{"formula": "WN", "sg": "P63mc", "case": "(10-10) facet, 10.0 Å film", "xc": "DFT-LDA", "remark": "doubtful", "mean distance to the nearest neighbour [Å]": 1.960, "shortest distance between two atoms [Å]": 1.925}